DFT results

PBE0-D3(BJ)//ωB97X-D3(BJ) predicts that dissociative electron ionisation of isolated C2F3 (products: CF2, CF⁺, 2 e⁻) (parent molecule: trifluorovinyl radical) (remark: not checked against measurements) has a thermochemical reaction threshold ΔE(0 K) of 12.57 eV.

B2GP-PLYP-D3(BJ)//ωB97X-D3(BJ) predicts that the gas-phase dissociative ionization e⁻ + BCl2(OiPr) → BCl2⁺ + OiPr + 2 e⁻ (remark: not checked against measurements) has a thermochemical reaction threshold ΔE(0 K) of 13.21 eV.

r2SCAN-D4//ωB97X-D3(BJ) gives e + CoF2Cl → F + CoFCl+ + 2e (dissociative ionization, gas phase) (remark: not checked against measurements) a thermochemical reaction threshold ΔE(0 K) of 13.77 eV.

ωB97M-V//ωB97X-D3(BJ) predicts that the gas-phase ion-pair formation e⁻ + AlH2(OSiH3) → AlH(OSiH3)⁺ + H⁻ + e⁻ (remark: not checked against measurements) has a thermochemical reaction threshold ΔE(0 K) of 9.75 eV.

CCSD(T)//ωB97X-D3(BJ) predicts that the gas-phase dissociative ionization e⁻ + SiH(OEt)2 → SiH(OEt) + OEt⁺ (rearranged) + 2 e⁻ (remark: not checked against measurements) has a thermochemical reaction threshold ΔE(0 K) of 9.64 eV.

PBE0-D3(BJ)//ωB97X-D3(BJ) gives gas-phase negative ion formation via e⁻ + SnO2 → SnO + O⁻ (remark: not checked against measurements) a thermochemical reaction threshold ΔE(0 K) of 0.99 eV.

ωB97M-V//ωB97X-D3(BJ) predicts that e + IrO2H → H + IrO2+ + 2e (dissociative ionization, gas phase) (remark: not checked against measurements) has a thermochemical reaction threshold ΔE(0 K) of 14.04 eV.

CCSD(T)//ωB97X-D3(BJ) predicts that the gas-phase ion-pair formation e⁻ + IrMeCl → IrMe⁺ + Cl⁻ + e⁻ (remark: not checked against measurements; a ground state's spin is unsure) has a thermochemical reaction threshold ΔE(0 K) of 8.08 eV.

PBE0-D3(BJ)//ωB97X-D3(BJ) gives the gas-phase dissociative ionization e⁻ + Sc(MeCp)2 → Sc(MeCp)⁺ + MeCp + 2 e⁻ (remark: not checked against measurements) a thermochemical reaction threshold ΔE(0 K) of 9.69 eV.

ωB97M-V//ωB97X-D3(BJ) gives the gas-phase ion-pair formation e⁻ + Ru(C2Me2)(CO)4 → Ru(CO)4⁻ + MeC≡CMe⁺ + e⁻ (C2Me2: 2-butyne) (remark: not checked against measurements) a thermochemical reaction threshold ΔE(0 K) of 8.62 eV.

PBE0-D3(BJ)//ωB97X-D3(BJ) gives the gas-phase dissociative ionization e⁻ + CdH2 → CdH⁺ + H + 2 e⁻ (remark: not checked against measurements) a thermochemical reaction threshold ΔE(0 K) of 10.53 eV.

CCSD(T)//ωB97X-D3(BJ) gives the gas-phase dissociative electron attachment e⁻ + HfCpH3 → HfCpH2⁻ + H (remark: not checked against measurements; a ground state's spin is unsure) a thermochemical reaction threshold ΔE(0 K) of 2.83 eV.

B2GP-PLYP-D3(BJ)//ωB97X-D3(BJ) predicts that gas-phase negative ion formation via e⁻ + NCl2Br → NClBr + Cl⁻ (remark: not checked against measurements) has a thermochemical reaction threshold ΔE(0 K) of -2.05 eV.

B2GP-PLYP-D3(BJ)//ωB97X-D3(BJ) predicts that gas-phase negative ion formation via e⁻ + MoClBr4 → MoClBr3 + Br⁻ (remark: not checked against measurements) has a thermochemical reaction threshold ΔE(0 K) of -1.71 eV.

PBE0-D3(BJ)//ωB97X-D3(BJ) gives the gas-phase DEA reaction e⁻ + RhF → Rh + F⁻ (remark: not checked against measurements; a ground state's spin is unsure; an atom's spin-orbit lowering may be too small) a thermochemical reaction threshold ΔE(0 K) of 0.63 eV.

CCSD(T)//ωB97X-D3(BJ) predicts that the reaction GeCl2Br2(g) + e⁻ → GeClBr2⁺(g) + Cl⁻(g) + e⁻ (remark: not checked against measurements) has a thermochemical reaction threshold ΔE(0 K) of 8.38 eV.